Computed values

Task: estimate the r2SCAN+rVV10 result for the reaction Si-O + NH3 → Si-NH2 + H-O of one molecule with one Si-O bond in organosilicate glass (SiCOH) with CH3/Si = 2/3 (Si27C18O45H54 model) (for one 1.61 Å bond taken as typical, leaving O linking 2 Si at 145°, attacked Si 4-fold coordinated by O, before uptake of the gas molecule) (remark: the glass is a bond-switching model).
Answer: Bader charge of the attacked Si 3.27 e and Bader charge of the leaving O -1.64 e

Q: What does r2SCAN+rVV10 give for the reaction Si-C + H2 → Si-H + H-C of one molecule with one Si-C bond in amorphous silicon oxycarbide with 9% C and no H (modelled as Si42C10O64) (at one 2.05 Å bond picked for a low transition state, with the attacked Si bonded to 2 O and 2 C, and the leaving C to 4 Si at angles of 100°, 101° and 113° to the bond, at the transition state) (remark: the glass is a bond-switching model; other bonds change too)?
A: The Bader charge of the attacked Si is 2.99 e, the Bader charge of the leaving C is -2.55 e, the Bader charge of the molecule's attacking H is -0.29 e and the Bader charge of the transferred H is 0.09 e.

Q: What does r2SCAN+rVV10 give for the reaction Si-H + H2O → Si-OH + H2 of one molecule with one Si-H bond in amorphous Si:H at 10 at.% H concentration (cell composition H12Si108) (at one 1.5 Å bond picked as typical, with the attacked Si bonded to 2 H and 2 Si, and the leaving H to 1 Si, in the product) (remark: a learned potential made the glass)?
A: The Bader charge of the attacked Si is 1.57 e and the Bader charge of the molecule's O is -1.45 e.

Task: estimate the r2SCAN+rVV10 result for the reaction Si-O + HCl → Si-Cl + H-O of one molecule with one Si-O bond in vitreous SiO2 (in the final state, for one site chosen for a low-lying TS (bond length 1.62 Å, attacked Si neighbors: 4 O, leaving O neighbors: 2 Si, Si–O–Si angle: 128°)) (remark: a learned potential made the glass).
Answer: Bader charge of the attacked Si 3.19 e, Bader charge of the leaving O -1.48 e, Bader charge of the molecule's Cl -0.74 e and Bader charge of the transferred H 0.67 e